DFT results

Calculations on a Ga atom (bonded to 4 O; 3.80 Å from the defect) at an O vacancy holding one H (charge +1; as H on metal; the missing O was bonded to 3 In; nearest metals In at 2.1 Å, In at 2.1 Å, In at 2.2 Å, Zn at 2.9 Å and Ga at 3.4 Å) in amorphous InGaZnO4 (cooled at 3 K/ps) with HSE06 on r²SCAN geometries (remark: such values missed their lab check; a learned potential made the glass) yield a ⁷¹Ga C_Q of -20.7 MHz.